1. Ru(0001), with a quarter layer of O in hcp hollows (2×2), surface Ru atom (bonded to 9 Ru, and to Cl of the adsorbate; 1.2 Å below the adsorbate-free surface's top heavy atom) beside intact adsorbed Si(nPr)Cl3, coverage 0.99 per nm²: PBEsol ΔSCF on r²SCAN+rVV10 geometries (remark: its lab check passed, but had no case like this; at best metastable, as a reacted form is lower) Ru 3d5/2 core-level binding energy relative to EF (calibrated against one experimental peak) 279.64 eV, Ru 3d5/2 BE shift from the substrate signal -0.35 eV
2. bare RuAl(110), surface Ru atom (bonded to 6 Al and 4 Ru, and to C and O of the adsorbate; 0.1 Å above the adsorbate-free surface's top heavy atom) beside intact adsorbed EtCOOH, coverage 1.00 per nm²: PBEsol ΔSCF on r²SCAN+rVV10 geometries (remark: its lab check passed, but had no case like this; its calibration, in a metal, may not carry over) Ru 3d5/2 core-level binding energy relative to EF (calibrated against one experimental peak) 279.14 eV